Within MACE-MPA-0 (machine-learned potential), Hg₂Cd₃Se₄Te (space group Imm2) is found to have a lowest optical phonon frequency at Γ (imaginary shown as negative) of 20.11 cm-1. Within MS-PBEl, MnCrB₄ (space group P6/mmm) is found to have an average DOS within approximately ±0.4 eV of the Fermi level of 0.391 states/eV per atom, a near-E_F spin polarization of 19.11 % and a maximum atom-resolved spin moment of 2.207 μ_B. Co₅NiSi₆ (space group C2/m) was studied in r²SCAN, where its average DOS within approximately ±0.4 eV of the Fermi level equals 0.397 states/eV per atom, its near-E_F spin polarization equals -36.76 % and its maximum atom-resolved spin moment equals 0.960 μ_B. CdC₂N₂S₂ (space group C2/c) was studied in PBEsol, where its harmonic mean of the directional hole effective masses equals 1.332 mₑ. Y₂P (space group P4/nmm) was studied in PET-MAD-S 1.6 (machine-learned potential), where its c44 equals 53.43 GPa, its Poisson's ratio (Hill) equals 0.218, its polycrystalline longitudinal sound velocity equals 5.258 km s⁻¹, its transverse wave speed c_T in a polycrystalline solid equals 3.156 km s⁻¹ and its θ_D from the mean sound velocity equals 361.7 K. Within PBEsol, V2CrRu9 (space group P4/mmm) is found to have an average DOS within approximately ±0.4 eV of the Fermi level of 1.116 states/eV per atom, a Hill-averaged shear modulus G_H of 163.8 GPa, a VRH Young's modulus of 418.0 GPa, a c11 of 458.9 GPa, a c12 of 238.5 GPa and a c13 of 238.7 GPa. KLaIn₂Cl₆ (space group R3) was studied in PBEsol, where its calculated electronic band gap equals 3.28 eV. PtCu₆Al₇ (space group P2/m) was studied in r²SCAN, where its ⟨d⟩ from the Pt site to its 8 NNs equals 2.618 Å.